formula & space group & system & theory & result \\
\hline
Ga$_{2}$AlBAs$_{4}$ & P3m1 & -1.5% uniaxial strain along [1-100] & GFN1-xTB (tight binding) & energy difference ΔE with respect to the unstrained lattice 1.334 meV atom⁻¹; axial stress under uniaxial loading (tensile positive) -1.363 GPa \\
ordered Ga$_{0.2}$Al$_{0.8}$P & I$\bar{4}$m2 & +0.5% biaxial strain in the (001) plane & GFN1-xTB (tight binding) & energy difference ΔE with respect to the unstrained lattice 0.323 meV atom⁻¹; average of the two in-plane principal stresses (tension taken as positive) 0.483 GPa \\
InAlO3 & Cc & +1.5% uniaxial strain along [010] & DFT-PBE & energy difference ΔE with respect to the unstrained lattice 0.862 meV atom⁻¹; axial stress under uniaxial loading (tensile positive) 1.294 GPa \\
LiMg$_{2}$ & P6$_{3}$/mmc & +2% uniaxial strain along [0001] & DFT-PBEsol & energy difference ΔE with respect to the unstrained lattice 1.877 meV atom⁻¹; axial stress under uniaxial loading (tensile positive) 1.447 GPa \\
cobalt aluminide & R$\bar{3}$m & -0.75% uniaxial strain along [11-20] & SevenNet-0 (machine-learned potential) & energy difference ΔE with respect to the unstrained lattice 0.217 meV atom⁻¹; axial stress under uniaxial loading (tensile positive) -0.755 GPa \\
CoCu3 & Cmmm & +3% uniaxial strain along [100] & MEAM (force field) & energy difference ΔE with respect to the unstrained lattice 4.557 meV atom⁻¹; axial stress under uniaxial loading (tensile positive) 3.913 GPa \\
SnCl4 & P2/c & +0.8% biaxial strain in the (001) plane & PBE+D3(BJ) & energy difference ΔE with respect to the unstrained lattice 0.024 meV atom⁻¹; average of the two in-plane principal stresses (tension taken as positive) 0.149 GPa \\
In$_{2}$AlN$_{3}$ & Cmc2$_{1}$ & +0.75% biaxial strain in the (100) plane & SevenNet-0 (machine-learned potential) & energy difference ΔE with respect to the unstrained lattice 1.416 meV atom⁻¹; average of the two in-plane principal stresses (tension taken as positive) 2.115 GPa \\
indium monosulfide & - & 2D form, +3% biaxial strain in its plane & PET-OMat-S (machine-learned potential) & energy difference ΔE with respect to the unstrained lattice 13.14 meV atom⁻¹; average in-plane stress σ$_{2D}$ (+ tensile, − compressive) 1.971 N/m \\
ZB indium phosphide & - & +2.4% biaxial strain in the (110) plane, other dimensions held & GFN1-xTB (tight binding) & energy difference ΔE with respect to the unstrained lattice 13.95 meV atom⁻¹; average of the two in-plane principal stresses (tension taken as positive) 3.322 GPa \\
InGaMgO$_{4}$ & R3m & +3.6% shear strain between [1-100] and [0001] & DFT-PBE & energy difference ΔE with respect to the unstrained lattice 3.101 meV atom⁻¹; shear stress component 2.211 GPa \\
Cs3Cl2Br & Immm & -3.6% uniaxial strain along [100] & DFT-PBE & energy difference ΔE with respect to the unstrained lattice 2.521 meV atom⁻¹; axial stress under uniaxial loading (tensile positive) -0.431 GPa \\